With r2SCAN+rVV10 with the gap of HSE06, with independent particles, we obtain for Mg2Cd2Te3Se (space group C2) a film's extinction coefficient k at 633 nm of 0.00 and a film's refractive index n at 633 nm of 2.60.

With r2SCAN+rVV10 with the gap of HSE06, with independent particles, we obtain for AgBiOTe (space group P4/nmm, tetragonal) a film's extinction coefficient k at 633 nm of 0.67 and a film's refractive index n at 633 nm of 4.47.

With r2SCAN with the gap of HSE06, with independent particles, we obtain for geikielite (MgTiO3) (space group R-3) a film's extinction coefficient k at 633 nm of 0.00 and a film's refractive index n at 633 nm of 2.09.

With r2SCAN with the gap of HSE06, with independent particles, we obtain for In(SeO3)(OH) (space group P-1, triclinic) a film's extinction coefficient k at 633 nm of 0.00 and a film's refractive index n at 633 nm of 1.82.

With r2SCAN+rVV10 with the gap of HSE06, with independent particles, we obtain for BiAlTeO6 (space group P-31c, trigonal) a film's extinction coefficient k at 633 nm of 0.00 and a film's refractive index n at 633 nm of 2.10.

Calculations on InNbO4 (indium orthoniobate) (space group P2/c, monoclinic) with r2SCAN with the gap of HSE06, with independent particles yield a film's extinction coefficient k at 633 nm of 0.00 and a film's refractive index n at 633 nm of 2.18.

With r2SCAN with the gap of HSE06, with independent particles, we obtain for ordered Ba0.5Ca0.5TiO3 (space group P4/mmm, tetragonal) a film's extinction coefficient k at 633 nm of 0.00 and a film's refractive index n at 633 nm of 2.34.